Calculated properties

| crystal | system | theory | remark | Fermi level position above the Al0.25Ga0.75N VBM where the stable charge state changes between +1 and 0 [eV] |
|---|---|---|---|---|
| N dangling bond (two Si back-bonds) carrying added H in the interface region of Si3N4 on polar Al0.25Ga0.75N | 5.4 Å into amorphous Si3N4 from interface 1 (metal-polar Al0.25Ga0.75N(0001)/Si3N4) | r²SCAN | one site in one model; one charge is only metastable; a lower structure may be missing; a form with H as a separate proton is probably lower; the same calculation in HSE06 missed its lab check | 0.44 |
| Ga DB (3 N back-bonds) with Mg on the Ga site, SiO2 on polar Al0.25Ga0.75N, near-interface | interface 1: metal-face Al0.25Ga0.75N(0001)/SiO2, 0.6 Å into Al0.25Ga0.75N | TASK | one site in one model; one charge is only metastable; includes a wider rearrangement of the stack; the same calculation in HSE06 missed its lab check | -0.51 |